With DFT (PBEsol), we obtain for MnCo [#123] a K_0 of 231 GPa. Calculations on a (0001) slab of In3Ga4O9(AsO4) [#148] with r2SCAN+rVV10 yield an E_vac − E_VBM (semilocal DFT) of 9.55 eV and an electron affinity (semilocal DFT) of 8.05 eV. With r2SCAN+U+rVV10, we obtain for the (001) surface of Cu13O12(O2) [P-1] an ionization energy of 6.7 eV. With r2SCAN meta-GGA, we obtain for Rb4BaLa2ThO8 [#64] a magnetic moment per atom of 0.0 μB per atom. With r2SCAN+rVV10, we obtain for MoZn4In8Sn3Sb16 [#115] a K_0 of 49 GPa. With r2SCAN meta-GGA, we obtain for Na3Al5Se8 [#89] a volume of 23 Å^3/atom. Calculations on interstitial Cu in cinnabar HgTe [P3121] with r2SCAN+rVV10 (remark: may include the filling of a band) yield an interstitial copper binding energy of -1.11 eV. Calculations on Ti2Nb5Ga3Al20 [Cmmm] with r2SCAN meta-GGA yield a K_0 of 128 GPa. With DFT (PBEsol), we obtain for a (311) slab of Rh3In5AlTe [#42] a surface formation energy of 1.1 J/m^2. With r2SCAN meta-GGA, we obtain for V3WNi2N [Fd-3m] an enthalpy of formation of -0.5 eV/atom. With r2SCAN meta-GGA, we obtain for Ca5Ge3H [#140] a K_0 of 46 GPa. With G0W0 from r2SCAN (with r2SCAN's spin-orbit coupling added), we obtain for PbCdO2 [#15] a minimum vertical band gap from one-shot GW with spin-orbit coupling of 2.61 eV and a lowest direct bandgap relative to the fundamental bandgap (one-shot GW with spin-orbit interaction) of 0.00 eV.